- orthorhombic IrMoRhW (No. 47): r²SCAN formation energy -0.25 eV/atom